Computed values

With ωB97M-V//ωB97X-D3(BJ), we obtain for gaseous HfCl(NEtMe) (name: chloro(ethylmethylamido)hafnium) (remark: not checked against measurements; the spin-orbit correction may lower a closed shell slightly too much) an adiabatic electron affinity of 0.49 eV.